Simulation summary

With HSE06, we obtain for the (110) surface of MgRhSb [F-43m] (6.6 Å film) (remark: doubtful: it includes the strain energy of another functional's geometry) an E_surf of 1.0 J m⁻².
Calculations on Rb3LaCl6(0 1 0) surface [C2/m] (12.0 Å thick film) with r2SCAN yield an E_surf of 0.2 J m⁻².
Calculations on BaTiNiAs2(1 0 0) surface [I-4m2] (12.0 Å thick film) with r2SCAN yield an E_surf of 1.1 J m⁻².
With PET-OMat-S (machine-learned potential), we obtain for GdOs2Si2(1 0 0) surface [I4/mmm] (8.3 Å thick film) an E_surf of 2.9 J m⁻².
Calculations on the (001) surface of Cr2TeO6 [P42/mnm] (13.7 Å film) with HSE06 yield an E_surf of 2.1 J m⁻².
With PBEsol, we obtain for the (110) surface of NdCu2In [Fm-3m] (4.7 Å film) an E_surf of 1.0 J m⁻².
With HISS+SOC, we obtain for LaAu2GaSn(1 0 0) surface [P4/nmm] (9.1 Å thick film) (remark: doubtful: it includes the strain energy of another functional's geometry) an E_surf of 1.1 J m⁻².
Calculations on K2LiScCl6(1 0 0) surface [I4/m] (13.8 Å thick film) with MS0 (remark: doubtful: it includes the strain energy of another functional's geometry) yield an E_surf of 0.3 J m⁻².
With PET-MAD-S 1.6 (machine-learned potential), we obtain for the (10-10) surface of BaLa2Se3 [P-3m1] (15.0 Å film) an E_surf of 1.1 J m⁻².
Calculations on PtAg2Cu4(11-20) surface [R3m] (6.8 Å thick film) with r2SCAN yield an E_surf of 1.5 J m⁻².
With MACE-MPA-0 (machine-learned potential), we obtain for TaMo2Si6(1 1 0) surface [C2/m] (8.5 Å thick film) an E_surf of 2.2 J m⁻².
Calculations on BaLaAl2Ge2(11-20) surface [P-3m1] (8.6 Å thick film) with HSE06 (remark: doubtful: it includes the strain energy of another functional's geometry) yield an E_surf of 0.9 J m⁻².